First-principles data

Sc₃PdO [I4/mcm]; PBEsol; formation energy -1.7 eV per atom
Sr₂GeI₆ [R3̄m]; r²SCAN+rVV10 (remark: doubtful: it includes the strain energy of another functional's geometry); formation energy -1.6 eV per atom